Simulation summary

We ran r²SCAN+rVV10//rev-vdW-DF2 on the reaction ZrCp2Cl* → ZrCp2* + Cl* on Al-terminated D023-ZrAl3(110) (remark: this method puts whole depositions too far uphill) and found that its reaction energy for separately adsorbed reactants and products is 0.05 eV.
When one argon atom introduced into the amorphous Ru50Ta50 structure (in one cell, at the highest saddle of the easiest endless path, with nearby atoms Ru 2.33, Ru 2.45, Ta 2.45, Ta 2.54, Ta 2.71, Ta 3.03 Å away, without zero-point energy) is calculated with RPBE on rescaled r²SCAN geometries (remark: not checked against measurements; the chain of hops may not join up in DFT; for H in metallic glasses such barriers are mostly above the measured ones; a learned potential made the glass), the permeation activation energy E_perm per argon atom, from the gas phase is 9.05 eV and the diffusion activation energy is 2.56 eV.
We ran r²SCAN with half a core hole on an O atom (neighbours Ga at 1.88 Å (which has 4 O), Ga at 1.95 Å (5 O), In at 2.09 Å (5 O)) in amorphous ternary oxide containing indium and gallium in a mole ratio of 1 to 1 (defect-free, quenched sample 5, 1 eV broadening, energy scale calibrated to ZnO's measured peak) (remark: not checked against measurements; a learned potential made the glass) and found that its O K-edge σ_abs at peak 1 of 3 is 1.34 Mb, its maximum cross-section σ_max of O K-edge absorption peak 2 of 3 is 0.68 Mb and its peak absorption cross section σ_peak at the oxygen K edge (3rd peak out of 3) is 0.73 Mb.
We ran binary-encounter-Bethe (BEB) theory on G0W0 levels//ωB97X-D3(BJ) on gaseous SnMeF2 (name: difluoro(methyl)tin) (remark: not checked against measurements) and found that its Maxwellian electron-impact ionization rate coefficient at T_e = 2 eV is 1.3e-16 m³/s, its Maxwellian electron-impact ionization rate coefficient at T_e = 3 eV is 1.2e-15 m³/s, its Maxwellian electron-impact ionization rate coefficient at T_e = 5 eV is 9e-15 m³/s and its Maxwellian electron-impact ionization rate coefficient at T_e = 10 eV is 5.3e-14 m³/s.
When the removal of one surface atom as LaCl3(g) on 11.6 HCl nm⁻² on initially bare hexagonal La2O3(0001) (1.20 nm² cell) is calculated with rev-vdW-DF2//r²SCAN+rVV10 (remark: not checked against measurements; a rebuilt layer, which a real surface needn't reach; an upper bound), the E_removal (easiest site found, any ligands from the surface) is 4.17 eV.
We ran r²SCAN on Rh on Si's site in Ni3Si [Pm-3m] and found that its Rh Bader charge is -0.26 e, its Rh site moment, m(Rh) is 0.88 μB, its trace of the relaxation volume tensor is 5.5 Å^3 and its minimum Rh-Ni distance is 2.50 Å.
We ran ωB97M-V/C-PCM//B3LYP-D4 on the wet chemical oxidation of the Ge-Si bond in SiGe (cluster model GeH2F-SiH3) by aqueous H2O2 (3 further explicit waters, etchant at 1 mol/L, multistep oxidation) (remark: this method missed its lab check; the change with temperature is unreliable; ωB97M-V's barriers for Ge and SiGe are far above those from measured etch rates) and found that its log10 of the Eyring rate constant per bond (s⁻¹) at 80 °C and 1 M etchant is -5.0.
We ran harmonic transition-state theory on RPBE//rev-vdW-DF2 on the reaction Pt(CH3)3(Cp)* → Pt(CH3)3* + (Cp)* on Si-terminated PtSi(011) (axes b < a < c) precovered with 5.7 I per nm² (1.58 nm² cell) (remark: the surface itself rearranges; the layer rearranges into a higher form than its reference, and a lower one may exist; may be too fast, as any rise to the separated fragments isn't counted; the reactant is unbound in this method, so this means little) and found that its base-10 logarithm of the forward reaction rate constant in s⁻¹ at 200 °C is -12.3, its base-10 logarithm of the forward reaction rate constant in s⁻¹ at 300 °C is -8.2 and its base-10 logarithm of the forward reaction rate constant in s⁻¹ at 400 °C is -5.2.
We ran r²SCAN on a Co_{Al} center in wurtzite aluminum nitride [No. 186] (net spin 4 μB at charge 0 and 3 μB at charge -1) (remark: this method missed its lab check) and found that its acceptor level (-/0) above E_v is 1.86 eV and its acceptor level (-/0) below E_c is 3.05 eV.
We ran GGA-PBEsol on a 2-atom Re cluster on α-cristobalite SiO2(101) with 2.4 OSiMe3 and 2.4 OH per nm² (unreacted with the surface) (remark: the same calculation in r2SCAN+rVV10 missed its lab check; may include a change of the surface itself; an atom lies within the surface; rests on an intact structure that is metastable against reacting with the surface) and found that its heaped or upright minus flat-lying energy difference is -0.60 eV.
We ran HSE06 on r²SCAN+rVV10 geometries on Be/Sn co-substituted GaN in the layered hexagonal phase, kept flat, with cation-site fractions of 12.5% and 12.5%, respectively (stress-free, one quasi-random Ga36Be6Sn6N48 cell) (remark: not checked against measurements) and found that its valence band top measured from that of the wurtzite phase, using anion alignment is 0.75 eV and its ΔCBM vs. wurtzite, anion alignment is 0.09 eV.
When the reaction Hf(NMe2)* + F* + Ga(NMe2)3(g) → Hf(NMe2)2* + GaF(NMe2)2(g) at a top Hf atom (originally bonded to 6 F; already out on the surface, 6.3 Å from its lattice site) on fluorinated m-HfO2(-111) with 18.3 F/nm² (in a rebuilt form of the surface, 1.31 nm² cell) is calculated with r²SCAN+rVV10 (remark: not checked against measurements; includes a rearrangement of the surface; the surface has many rebuilt forms, and lower ones may exist; the surface is metastable, as it has a lower form), the reaction energy of ligand uptake is 0.27 eV.
We ran r²SCAN on r²SCAN+rVV10 geometries on a Cl atom (in Cl2Si; bonded to Si, and to Al of the surface; Cl-Si 2.17 Å, Cl-surface Al 2.39 Å) of the adsorbed product of the step SiCl3* → SiCl2* + Cl* (earlier: Si2Cl6 dissociates at its bond to SiCl3; SiCl3 = trichlorosilyl) on bare α-Al2O3(0001) (coverage 0.73 per nm²) (remark: the product may have lower forms) and found that its Cl Bader charge (ground state) is -0.76 e, its net Bader charge of the core-ionized chlorine atom, core-hole charge included is -0.05 e and its gain in QTAIM electron population of the adsorbate due to the core hole (exaggerates the charge transfer) is 0.19.
When the reaction ZrCp2Cl2* → ZrCp2Cl* + Cl* on Si-terminated ZrSi2(021) (axes c < a < b) is calculated with RPBE//rev-vdW-DF2 (remark: DFT didn't follow the whole path), the apparent activation energy relative to the gas-phase reactant is 1.21 eV.
When gaseous WCl5(NEt2) (name: pentachloro(diethylamido)tungsten) is calculated with ωB97M-V//ωB97X-D3(BJ) (remark: not checked against measurements; far from the other functionals), the VEA is 3.69 eV, the adiabatic electron affinity is 3.92 eV and the first VDE of the corresponding monoanion is 4.06 eV.
When potassium tantalate [No. 221] (cubic perovskite structure, in shear on (110) along [1-10], other stresses relaxed) is calculated with r²SCAN (remark: this method missed its lab check; in r2SCAN an instability sets in before the peak), the theoretical strength in shear τ_th (first local maximum of the Cauchy stress) is 32.4 GPa and the ratio of ideal shear strength to shear modulus is 0.169.
When Zr(N(CH3)2)4 + H → Zr(CH3NCH2)(N(CH3)2)3 + H2 in the gas phase is calculated with transition-state theory with Eckart tunneling on ωB97M-V//ωB97X-D3(BJ) (remark: not checked against measurements), the log10 of the reaction efficiency k/k_coll at 100 °C in the high-pressure limit is -3.3, the log10 of the reaction efficiency k/k_coll at 200 °C in the high-pressure limit is -2.9, the log10 of the reaction efficiency k/k_coll at 300 °C in the high-pressure limit is -2.7 and the log10 of the reaction efficiency k/k_coll at 400 °C in the high-pressure limit is -2.5.
When the band of the antisymmetric Ge-H stretch of GeH3 bonded to Ge (2 modes per cell) at the reacting site after the step Ge2H6(g) → Ge2H5* + H* (at the two atoms of one dimer (bare Si and bare Ge)) on otherwise H-covered Si(001)-2×1 (2.4 nm² cell) is calculated with GGA-PBEsol (remark: the product may have lower forms), the ⟨d⟩ of the stretching bonds is 1.536 Å.
When the reaction Al* + 3 F* + 3 HI(g) → Al vacancy + AlI3(g) + 3 HF(g) at a top Al atom (originally bonded to 5 F) on α-AlF3(11-20) (1.39 nm² cell) is calculated with rev-vdW-DF2//r²SCAN+rVV10 (remark: r2SCAN+rVV10 missed its lab check on which materials etch), the ΔE_rxn per atom removed (overall reaction) is 4.53 eV.
We ran DD-r²SCAN on a Ge_{Zn} center in zinc-blende ZnSe (net spin 1 μB at charge +1 and 0 μB at charge 0) (remark: such barriers missed their lab check, and real ones can be far lower) and found that its Marcus barrier for electron capture in charge state +1 is 0.45 eV, its hole capture barrier E_b (classical, CCD, initial charge state q = 0) is 0.93 eV and its nonradiative hole capture barrier in the Marcus approximation, charge state 0 before capture is 0.57 eV.
We ran HSE on Lu on Hf's site next to Sc on Hf's site in monoclinic HfO2 [P21/c] (charge -1, spin 1/2, about C1 symmetry, nucleus: Hf with 7 O at 2.04 to 2.23 Å, 2.2 Å from the atom with the most spin) (remark: this charge is never the stable one; the isotropic part lacks core polarization) and found that its ¹⁷⁷Hf HFC principal value A_ii (lowest in magnitude) is -15.4 MHz, its ¹⁷⁷Hf principal hyperfine coupling constant (middle by magnitude) is -16.3 MHz and its ¹⁷⁷Hf HFC principal value A_ii (greatest in magnitude) is -17.9 MHz.
We ran HSE on an O dangling bond (backed by one Si) near the interface of SiO2 on 3C-SiC(001) (3.6 Å into the amorphous SiO2 from interface 1) (remark: one site in one model) and found that its total spin magnetic moment (q = 0) is 1 μB, its shortest bond distance from the O atom, to a neighbouring Si, charge state 0 is 1.654 Å, its IAO-based partial atomic charge on O at total charge 0 is -0.49 e and its largest Hirshfeld atomic magnetic moment, on O, in charge state 0 is 0.89 μB.
We ran r²SCAN+rVV10 on the band of the bend of NH bonded to two Si (2 modes per cell) at the reacting site before the step N-H* + B2H6 → N-B2H5* + H2 on β-Si3N4(0001) with surface densities of 6.0 nm⁻² for NH2 and 6.0 nm⁻² for NH (1.5 nm² cell) (remark: such values missed their lab check in r2SCAN+rVV10) and found that its harmonic wavenumber of the lowest mode in the band is 1206 cm⁻¹, its highest harmonic frequency in the band is 1220 cm⁻¹, its harmonic wavenumber for polarization perpendicular to the surface is 1220 cm⁻¹ and its harmonic wavenumber ν̃ probed by an in-plane electric field is 1210 cm⁻¹.
When Ga on Si's site next to a vacancy of Si in zinc-blende SiGe [F-43m] (an ordered alloy, charge 0, spin 1/2, about C1 symmetry) is calculated with HSE, the sum of Ga atomic spin populations is 0.00 electrons, the sum of Ge atomic spin populations is 0.69 electrons and the sum of Si atomic spin populations is 0.31 electrons.